compound  symmetry  method  formation energy from the elements [eV atom⁻¹]
Bi₂Sr₄Se  I4/mmm  hybrid DFT (HSE06)  -1.3
C₁₀H₅ClF₂As₂OS  P1̄  rVV10  -0.2